First-principles data

According to r2SCAN with semicore states, an O atom (bonded to 2 In and 1 Ga at 1.87 to 2.12 Å) in low-density non-crystalline InGaZnO4 (mass density 4.75 g/cm³) (quenched, defect-free, sample ID 5) (remark: such values missed their lab check; a learned potential made the glass) has a NQCC C_Q for ¹⁷O of 5.18 MHz.